Crystal & Symmetry & Case & Theory & Remark & Result \\
\hline
HfNb3O6 & R-3 & O vacancy, site 18f at 0.02 0.2 0.67 & r2SCAN with HSE06 band edges & further charges may be stable & no-phonon line energy for hole trapping by the defect in charge state -1 1.46 eV; dFC (hole capture, initial charge state -1) 0.34 eV; average phonon energy ⟨ħω⟩ for hole trapping at a defect of charge -1 68 meV; lower limit on the Huang–Rhys factor for hole capture by a center of charge -1 5.0; crossing-point barrier for nonradiative multiphonon hole capture by the center in charge state -1 0.91 eV; photoluminescence peak energy for radiative recombination of a valence-band hole with the defect in charge state -1 1.12 eV \\
Sc0.75Fe0.25F3 & R-3c, #167 & randomly substituted solid solution & r2SCAN+U & - & mixing enthalpy 5.4 meV atom⁻¹; Ω (regular solution model) 0.115 eV per shared site; total spin moment per atom 0.00 μ_B/atom; crystallographic density Dx 2.92 g/cm^3; unit-cell volume increase over the Vegard value -1.9 % \\
Hf2RuPdBi2 & I-42d & Hf vacancy, in the growth that favours it most & r2SCAN with HSE06 band edges & further charges may be stable & formation energy E_f of the defect with charge -4 for a Fermi level at the top of the valence band 3.85 eV \\
hexagonal Ga2S3 & - & Ni_Ga, Wyckoff position 6a (0.02, 0.36, 0.66) & r2SCAN with HSE06 band edges & - & unpaired electron count at charge +1 2; unpaired electron count at charge 0 3; unpaired electron count at charge -1 2; unpaired electron count at charge -2 1 \\